Simulation summary

Calculations on Ge substituting for Ga paired with N substituting for O in beta-Ga₂O₃ (C2/m, monoclinic) (charge +1, spin 1/2, on the Ga site with 4 O at a mean 1.84 Å and the O site with 3 Ga at a mean 1.87 Å, about C1 symmetry, nucleus: N with 1 Ge at 1.83 Å and 2 Ga at 1.91 to 2.01 Å, part of the defect and with the most spin) with HSE06 yield a local p-channel spin population (PAW-sphere projection) of 0.569 electrons.
Calculations on the reaction Zn-O + H2 → Zn-H + H-O of one molecule with one Zn-O bond in Zn₂SiO₄ in the amorphous state (after reaction at a representative 1.87 Å Zn–O bond, attacked Zn with 4 O neighbours, leaving O with 1 Si and 2 Zn at 111°, 127° to the bond) with r2SCAN+rVV10 (remark: a learned potential made the glass; reducing the cations instead may be far more favourable) yield a distance of the departing oxygen atom from the attacked zinc atom of 2.62 angstrom, a Zn(attacked)–H(attacking, from the molecule) distance of 1.54 angstrom, an internuclear distance r between the attacking and transferred H atoms of the molecule of 1.39 angstrom and a distance of the transferred hydrogen atom from the leaving oxygen atom of 1.00 angstrom.
Calculations on Ge substituting for Al paired with Ge substituting for Al in alpha-Al₂O₃ (R-3c, rhombohedral) (charge -1, spin 1/2, about C1 symmetry, nucleus: O with 3 Al at 1.83 to 1.94 Å and 1 Ge at 2.05 Å, 2.05 Å from the atom with the most spin) with HSE06 (remark: this charge is never the stable one) yield a ¹⁷O isotropic hyperfine coupling constant of -130 MHz, an anisotropic ¹⁷O hyperfine coupling constant b (A∥ = a + 2b) of -20.4 MHz, an eQV_zz/h at the ¹⁷O nucleus of 2.40 MHz, a ηQ of 0.41, a spin-up minus spin-down electron count in the atom's Voronoi cell of 0.125 electrons and a Ns↑ − Ns↓ in the atom's PAW sphere of 0.015 electrons.
Calculations on Au interstitial migration in zirconium boride ZrB₂ (P6/mmm, hexagonal) with PBEsol on r2SCAN geometries (remark: not checked against measurements; a lower path may be missing) yield an activation energy for migration within the (001) plane of 4.73 eV, an upper bound on the migration barrier for three-dimensional diffusion of 4.84 eV and an activation energy for migration as a true interstitial, with no stop on a host atom's site of 0.31 eV.
Calculations on Al₀.₇₅Sc₀.₂₅N (wurtzite), Hf content 6.25% of cation sites, compensating cation vacancies 2.08% of cation sites (uniform switching path through layered-hexagonal, (0001) film, ε_biax = +2%, one quasirandom Al₃₂Sc₁₂Hf₃N₄₈ cell) with r2SCAN+rVV10 yield a mean anion displacement relative to the cations of 0.811 angstrom and a path-averaged Z* per anion of -3.10 e.
With r2SCAN, we obtain for Pt on Si's site in 3C-SiC (F-43m) (net spin 1 μB at charge +1 and 2 μB at charge 0) (remark: the spin is unsure; this method missed its lab check) a (+1/0) CTL above the VBM of 0.92 eV and a (+1/0) CTL below the CBM of 0.80 eV.
With ωB97X-D3(BJ), we obtain for gaseous Rh(CH3N(CH3)NH)(PF3)2 a net dipole moment of 4.96 D.
With r2SCAN+rVV10, we obtain for the band of the Si-O stretch of OH bonded to Si (mixed with the bend of OH bonded to Si; motion of the slab's own bonds; 7 modes per cell) at the reacting site before the step O-SiMe3* + BCl3 → O-BCl2* + SiMe3Cl (earlier: SiMe3(NMe2) binds at O-H and loses NMe2 as HNMe2) on (101) surface of α-cristobalite SiO₂ with 4.9 Q³ silanols/nm² (A_cell = 1.6 nm²) (remark: such values missed their lab check in r2SCAN+rVV10) a harmonic wavenumber of the lowest mode in the band of 892 1/cm, a highest harmonic frequency in the band of 975 1/cm, a harmonic vibrational frequency for an electric field normal to the surface of 928 1/cm and an IR frequency in the harmonic approximation, with the E-field along the surface of 911 1/cm.
Calculations on an O atom (bonded to 2 In and 1 Ga; 3.73 Å from the defect) at interstitial H (charge +1; as a hydroxyl; nearest metals Zn at 2.3 Å, Ga at 2.5 Å, Ga at 2.6 Å, In at 2.6 Å and In at 2.9 Å) in amorphous In-Ga-Zn-O (In:Ga:Zn = 2:1:3) with r2SCAN (remark: such values missed their lab check; a learned potential made the glass) yield a C_Q (e²qQ/h) of ¹⁷O of 4.12 MHz and an asymmetry parameter η of the electric field gradient tensor of 0.66.
With r2SCAN on HSE06 geometries, we obtain for La on Hf's site next to Si on Hf's site in HfSiO4 (I41/amd) (charge -2, spin 1/2, about C1 symmetry, nucleus: O with 1 Si at 1.63 Å and 1 Hf at 2.09 Å, 2.2 Å from the atom with the most spin) (remark: in a test radical the isotropic part was over 25% off the all-electron value) a ¹⁷O isotropic hyperfine coupling constant of -46.8 MHz and an anisotropic ¹⁷O hyperfine coupling constant b (A∥ = a + 2b) of -8.12 MHz.
With rev-vdW-DF2 on r2SCAN+rVV10 geometries, we obtain for one C atom on freestanding h-BN monolayer with a 4-atom nanopore (one B and its 3 nearest neighbours missing) (remark: barely checked against measurements) an E_ads at the preferred site (vs. isolated atom, > 0 if bound) of 5.72 eV and an energy of the most stable site referenced to the pristine-sheet adatom of -4.58 eV.
Calculations on the splitting of surface-bound Si₂H₆ into surface-bound SiH₃SiH₂ and H on the Co/Si-terminated (100) face of CoSi already carrying 3.4 CH₂CHCH₂ adsorbates per square nanometer (lateral cell area: 1.17 nm²) with RPBE//rev-vdW-DF2 (remark: the layer rearranges into a higher form than its reference, and a lower one may exist) yield an activation energy of the reverse reaction from the separately adsorbed products of 0.02 eV, a transition-state energy relative to the gas-phase reactant of 0.18 eV and a change in transition-state energy from the clean surface, with both energies relative to the gas of 1.28 eV.
With r2SCAN ΔSCF on r2SCAN+rVV10 geometries, we obtain for a C atom (bonded to 3 H and C) of intact adsorbed acetic acid on bare silicon (111) in the adatom and rest-atom (2×2) reconstruction (areal coverage of 0.65 per square nanometer) (remark: not checked against measurements; the real surface's full reconstruction is left out; at best metastable, as a reacted form is lower; a bond of the surface opens) a C 1s core-level shift (CLS) from the line of C with bonds to 3 H and to C in gas-phase AcOH of -1.91 eV, an initial-state C 1s binding energy shift with respect to C bound to 3 H and another C in gaseous AcOH of 0.18 eV and a core-hole screening contribution to the C 1s binding energy shift with respect to C bound to 3 H and another C in gaseous AcOH of -2.09 eV.
With r2SCAN+rVV10, we obtain for the reaction Al* + F* + Si(CH3)3(OCH3)(g) → Al(OCH3)* + SiF(CH3)3(g) at a top Al atom (originally bonded to 3 N and 3 F) on (0001) surface of AlN with an F : top-Al ratio of 3 : 4 (A = 1.33 nm² per surface cell) (remark: not checked against measurements; the polar slab has an unscreened field) a reaction energy of ligand uptake of -0.75 eV.
Calculations on the H-transfer step from adsorbed CH₃CH to the Ir(100) surface, CH₃CH* → CH₂CH* + H* with RPBE//rev-vdW-DF2 (remark: not checked against measurements) yield a ΔE of reaction with adsorbates at infinite separation of -0.25 eV.
With r2SCAN+rVV10, we obtain for the band of the antisymmetric Si-C stretch of CH3 bonded to Si and W (one mode per cell) at the reacting site after the step SiMe3(NMe2) → SiMe3* + NMe2* on clean W(110) surface (A_cell = 1.1 nm²) (remark: the product may have lower forms) a mean bond length ⟨r⟩ of the stretching bonds of 1.917 angstrom and a Cartesian IFC between the bonded atoms in the bond direction of 10.0 eV/Å².
With DD-PBE0 on r2SCAN geometries, we obtain for interstitial Y in amorphous Ta₃N₅ (in charge state +3, EF = (E_VBM + E_CBM)/2, averaged over the most favourable site per cell) (remark: not checked against measurements; a learned potential made the glass) an E_sol vs. isolated Y atom of -10.15 eV.
Calculations on an In atom (with a share of the trapped electrons; neighbours O at 2.16, 2.18, 2.22, 2.33 and 2.50 Å; nearest metal In at 2.90 Å; 1.94 Å from the defect) at an O vacancy (charge 0; the missing O was bonded to 3 In; nearest metals In at 1.9 Å, In at 1.9 Å, In at 2.5 Å, In at 3.0 Å and Ga at 3.4 Å) in amorphous In-Ga-Zn-O (In:Ga:Zn = 3:2:1) with HSE06 on r2SCAN geometries (remark: such values missed their lab check, which had only other elements; a learned potential made the glass) yield a ¹¹⁵In nuclear quadrupole coupling constant (C_Q) of -223 MHz and an asymmetry parameter η of the electric field gradient tensor of 0.64.
With r2SCAN, we obtain for the 10 O atoms (those within 4 Å of the defect) at an O vacancy (charge +2; the missing O was bonded to 1 In, 1 Ga and 2 Zn; nearest metals Ga at 2.5 Å, In at 2.6 Å, Zn at 2.6 Å, Zn at 3.4 Å and Ga at 3.5 Å) in amorphous In-Ga-Zn-O (In:Ga:Zn = 1:2:1) (remark: not checked against measurements; a learned potential made the glass; without the cell's charged background, about 0.2 eV higher per unit of positive charge) an initial-state ⟨EB(defect) − EB(no defect)⟩ for the O 1s level of the same atoms of 0.38 eV.
Calculations on the reaction Sc (adatom) + In (top layer) → Sc (top layer) + In (adatom) (an adatom's exchange into the top layer) on InN(11-20) surface without adsorbates (lateral cell area of 1.40 nm²) with RPBE//r2SCAN+rVV10 (remark: not checked against measurements) yield a forward activation energy, maximum minimum-to-transition-state rise of 0.06 eV.
Calculations on the gas-phase formation of MoO(OH)₃Cl and HCl from MoO(OH)₂Cl₂ and H₂O by protonolysis with transition-state theory with Eckart tunneling on ωB97M-V//ωB97X-D3(BJ) (remark: this method missed its lab check on rates) yield a log10 of the per-collision reaction probability at 100 °C in the high-pressure limit of -5.6, a log10 of the per-collision reaction probability at 200 °C in the high-pressure limit of -5.4, a log10 of the per-collision reaction probability at 300 °C in the high-pressure limit of -5.3 and a log10 of the per-collision reaction probability at 400 °C in the high-pressure limit of -5.2.
With RPBE, we obtain for the ruthenium silicide RuSi (Pm-3m, cubic) (tensile axis ∥ [210], all other σij = 0) (remark: not checked against measurements; in r2SCAN an instability sets in before the peak) an engineering strain corresponding to the ideal tensile strength of 17.5 %.
Calculations on a vacancy of O next to interstitial H in HfZrO4 (Pc) (on the O site with 2 Hf + 2 Zr neighbours at a mean 2.19 Å, net spin 1 μB at charge 0 and 0 μB at charge -1, in a metastable form at charge 0) with HSE06 (remark: one charge is never the lowest (negative U); such values missed their lab check) yield an energy released on relaxing charge state 0 from the equilibrium geometry of charge state -1 to its own of 1.09 eV and an energy released on relaxing charge state -1 from the equilibrium geometry of charge state 0 to its own of 0.92 eV.
Calculations on the gas-phase formation of Pt(CH₂CHCH₂)I and CH₃CHCH₂ from Pt(CH₂CHCH₂)₂ and HI by protonolysis with transition-state theory with Eckart tunneling on ωB97M-V//ωB97X-D3(BJ) (remark: this method missed its lab check on rates) yield a log10 of the per-collision reaction probability at 100 °C in the high-pressure limit of -8.4, a log10 of the per-collision reaction probability at 200 °C in the high-pressure limit of -7.4, a log10 of the per-collision reaction probability at 300 °C in the high-pressure limit of -6.8 and a log10 of the per-collision reaction probability at 400 °C in the high-pressure limit of -6.3.
Calculations on a Ga atom (with a share of the trapped electrons; neighbours O at 1.84, 1.89 and 1.90 Å; nearest metal Ga at 2.50 Å; 1.58 Å from the defect) at an O vacancy with one H 2.2 Å away (charge -1; as H on metal; the missing O was bonded to 3 Ga; the metals nearest to the vacant site are Ga at 1.6 Å, Ga at 1.6 Å, Ga at 2.5 Å, Ga at 3.2 Å and Ga at 3.3 Å) in amorphous In-Ga-Zn oxide (In:Ga:Zn = 1:3:2) with LAK on r2SCAN geometries (remark: such values missed their lab check; a learned potential made the glass; metals trap two of the electrons, and in HSE06 such forms are almost never as stable as charge +1; the sign means little, as η is near 1) yield a C_Q (e²qQ/h) of ⁷¹Ga of -18.9 MHz and an asymmetry parameter η of the electric field gradient tensor of 0.94.
With RPBE on r2SCAN geometries, we obtain for the recoil ejection of Si from the surface of Si₀.₅Ge₀.₅(100)-(2×1):H surface with one H bonded to each dimer atom (kick along the outward normal to the Si atom, which has 3 Si-Ge and 1 Si-Si bonds to the surface and lies 2.69 Å below the highest atom, 1.22 nm² cell at 0 K) (remark: not checked against measurements) an energy to remove a neutral Si atom to infinity without relaxation of 7.60 eV.
With PBEsol, we obtain for a single Sb adatom on Zr(0001) (remark: the same calculation in r2SCAN+rVV10 missed its lab check on barriers) an activation energy for adatom hopping along the easiest direction of 0.150 eV.
With RPBE//rev-vdW-DF2, we obtain for the elementary step HCOOH* ⟶ CHOH* + O* on a Ru(10-15) surface precovered with 4-isopropyltoluene at 0.6 nm⁻² (1.69 nm² cell, cymene: p-cymene) (remark: an adsorbed state may be short-lived; the barrier may be far too high, as the path may not begin at the reactant's lowest pose; the search may have missed a lower arrangement of the layer) a forward barrier Ea,fwd, referenced to the adsorbed reactant of 0.81 eV.
With HSE06, we obtain for Zr substituting for Hf paired with an O vacancy in monoclinic HfO₂ (charge -1, spin 1/2, on the O site with 4 Hf at a mean 2.20 Å, about C1 symmetry, nucleus: Zr with 6 O at 2.12 to 2.28 Å, part of the defect and with the most spin) (remark: hardly checked against measurements for such a metal; much of the isotropic part may be the PAW potential's error; the isotropic part is numerically unsure by about 3 MHz; the orbital term is left out, and may be large; the isotropic part lacks core polarization) a ⁹¹Zr isotropic hyperfine coupling constant of 45.1 MHz.
Calculations on an added N atom (bonded to 3 Al at 1.82 to 2.00 Å and 1 In at 2.16 Å; 2.6 Å into the amorphous Al2O3 from the interface) at an O vacancy with added N (charge -1; 2.6 Å into the amorphous Al2O3 from the interface) in a stack of amorphous Al₂O₃ film on amorphous InGaZnO₄ with PBEsol ΔSCF on HSE06 geometries (remark: atoms' shifts narrowly missed their lab check; one small model of the interface; includes a wider rearrangement of the stack) yield a core-level N 1s binding energy (on a scale that puts the mean O 1s line of the amorphous Al2O3 at 531 eV, calibrated to one measured line of each element) of 396.31 eV.
With LAK on r2SCAN geometries, we obtain for an O atom (bonded to 2 In and 1 Zn at 1.89 to 2.12 Å) in amorphous In-Zn-O with In:Zn = 1:1 (defect-free, melt-quenched sample 6) (remark: such values missed their lab check; a learned potential made the glass) a C_Q (e²qQ/h) of ¹⁷O of 3.80 MHz.
Calculations on the gas-phase reaction CH3C(CH3)NCHCH2 → CH3C(CH2)NCHCH2 + H with a collision-limit estimate on CCSD(T)//PBE0-D3(BJ) with Lindemann falloff (remark: not checked against measurements) yield a common logarithm of an upper bound to k in s⁻¹ at 300 °C, N₂ bath gas at 100 Pa of -16.4.